| Formula | System | Theory | Deformation energy of the surface [eV] | Adsorbate contribution to the deformation energy [eV] | Interaction energy between the deformed adsorbate and the deformed surface [eV] | ΔEc,nl on adsorption (nonlocal dispersion term) [eV] |
|---|---|---|---|---|---|---|
| SiH3(NMe2) adsorbed on bare α-quartz SiO2(0001), closed by siloxane bridges | not dissociated, surface concentration 0.70E14 cm-2 | r2SCAN+rVV10 | 0.02 | 0.01 | -0.46 | -0.28 |